DFT results

| Compound | Symmetry | Case | Functional | Remark | Result |
|---|---|---|---|---|---|
| m-HfO2 | - | niobium–aluminum complex (Nb_Hf–Al_Hf), charge -1, spin 1/2, about C1 symmetry, nucleus: Nb with 7 O at 2.02 to 2.25 Å, part of the defect and with the most spin | r2SCAN on HSE06 geometries | not checked against measurements | ⁹³Nb NQCC 107 MHz |
| Al0.67Sc0.33N:Zn,Si (4.17 and 4.17 cat%, respectively), layered hexagonal structure with the layers fixed flat | - | fully relaxed Al28Sc16Si2Zn2N48 supercell, one special quasi-random structure | PBEsol | not checked against measurements | a-axis lattice constant 3.435 angstrom; c-axis lattice constant 4.270 angstrom |
| CO-precovered Ru(0001) (5.7 CO per nm²) with adsorbed Ru(PF3)5 | - | slab area 1.59 × 10⁻¹⁴ cm² per cell | rev-vdW-DF2 | this method missed its lab check on clean surfaces | surface binding energy of the adsorbate, Eb (negative if bound) -0.62 eV; adsorption energy penalty vs. the clean surface (positive = weaker binding) -0.12 eV |
| aqueous cleavage of the Si-O bond of Si(OSiH3)2(O⁻)-OSiH3 (a cluster model of SiO2 in an alkali) by acid hydrolysis with H3O⁺ | - | associative pathway, 3 additional explicit waters, etchant concentration 1 mol/L | ωB97M-V/C-PCM//B3LYP-D4 | this method missed its lab check | overall free-energy barrier ΔG‡ (25 °C, largest climb from the reactants or any earlier minimum) 70.1 kJ/mol; decadic logarithm of the Eyring–Polanyi rate per bond in s⁻¹ at 25 °C with etchant at 1 mol dm⁻³ 0.5 |
| 4H-SiC | P63mc, No. 186 | iridium interstitial (Ir_i), 4H polytype, charge +2, spin 1/2, about Cs symmetry, nucleus: Si with 4 C at 1.76 to 2.04 Å and 1 Ir at 2.18 Å, 2.18 Å from the atom with the most spin | HSE06 | this charge is never the stable one; sensitive to the k-mesh; the isotropic part lacks core polarization | ²⁹Si Fermi contact term -5.44 MHz; silicon-29 dipolar hyperfine coupling constant (A∥ − A_iso)/2 -6.68 MHz |
| ordered Sc0.125Al0.875N | No. 8 | Bi substituting for Al, alloy with ordered site occupancy, 2a crystallographic site with 4 adjacent nitrogen atoms, 1.91 Å away on average, μi set to the energy per atom of each pure element | r2SCAN with HSE06 band edges | not checked against measurements | midgap formation energy 6.77 eV; q minimizing the formation energy E_f(q) at EF = Eg/2 above the VBM 0.00 e |
| m-ZrO2 | - | lanthanum–aluminum complex (La_Zr–Al_Zr), lowest-energy structure taken separately for each charge | HSE06 | not checked against measurements | formation energy relative to the unstrained crystal at -1.5% hydrostatic volume strain, charge -2, Fermi energy at the valence band edge 171 meV; formation energy relative to the unstrained crystal at +1.5% hydrostatic volume strain, charge -2, Fermi energy at the valence band edge -143 meV; change in defect formation energy at -2% biaxial strain in the (001) plane for charge state -2, with the Fermi level at the VBM 275 meV; change in defect formation energy at +2% biaxial strain in the (001) plane for charge state -2, with the Fermi level at the VBM -238 meV; change in defect formation energy at -1% strain under uniaxial stress along [100], charge state -2, Fermi level at the VBM 120 meV; change in defect formation energy at +1% strain under uniaxial stress along [100], charge state -2, Fermi level at the VBM -120 meV |
| TiTaN2 | I41/amd, No. 141 | F_i diffusion, at the highest saddle for diffusion in three dimensions, F next to 1 Ti and 1 Ta and 2 N, host N displaced off the lattice sites | r²SCAN | the real crystal is probably full of vacancies, unlike this ideal one; rough, from a coarse k-mesh | V_rel 15.4 Å^3 |